Calculated properties

Calculations on CaRh2Al (P4/mmm, No. 123) with r2SCAN yield a CIELAB lightness L* of 80, a CIELAB a* of -1, a yellowness (b*) of 8 and a C*ab of 8. Calculations on Sc5Rh4Ga (P4/mmm, No. 123) with r2SCAN yield a CIELAB lightness L* of 73, a CIELAB a* of 6, a yellowness (b*) of 9 and a C*ab of 11. With r2SCAN, we obtain for Co2Pd2Pt (Immm, No. 71) a CIELAB lightness L* of 85, a CIELAB a* of 0.00, a yellowness (b*) of 2 and a C*ab of 2. With r2SCAN, we obtain for Ca5Pt2Au (I4/mcm, No. 140) a CIELAB lightness L* of 81, a CIELAB a* of -2, a yellowness (b*) of 11 and a C*ab of 11. Calculations on Ru2AlGe (P4/mmm, No. 123) with r2SCAN yield a CIELAB lightness L* of 66, a CIELAB a* of -3, a yellowness (b*) of -10 and a C*ab of 11. Calculations on Ru2TaGe (I4/mmm, No. 139) with r2SCAN yield a CIELAB lightness L* of 77, a CIELAB a* of 0.00, a yellowness (b*) of -4 and a C*ab of 4. With r2SCAN, we obtain for V4ZnGaC2 (P-6m2) a CIELAB lightness L* of 77, a CIELAB a* of -3, a yellowness (b*) of 1 and a C*ab of 3. With r2SCAN, we obtain for HfTa2Nb3 (P4/mmm, No. 123) a CIELAB lightness L* of 76, a CIELAB a* of 7, a yellowness (b*) of 4 and a C*ab of 8.